DFT results

Within transition-state theory on HSE06-D3(BJ)//r2SCAN+rVV10, the reaction OH* + MeSH → SMe* + H2O (MeSH = methanethiol) on methylated amorphous SiO2 as a model for SiOCH, with 2.8 Si–CH3 nm⁻² and 1.4 OH nm⁻² (1.45 nm² cell, gas at 10 Pa) (remark: r2SCAN+rVV10 missed its lab check on sticking probabilities; one patch of a glass that a learned potential made; the slab may have a lower form; with estimated vibrations) is found to have a k_B T² d ln k/dT for the reaction from the adsorbed state at 250 °C of 1.61 eV, a log10 of the first-order rate constant for reaction of the adsorbed species, in s⁻¹, at 250 °C of -4.3, a log10(k_−1/s⁻¹) for the reverse step at 250 °C of 3.9 and a log10 of the reactive sticking coefficient at 250 °C of -14.9.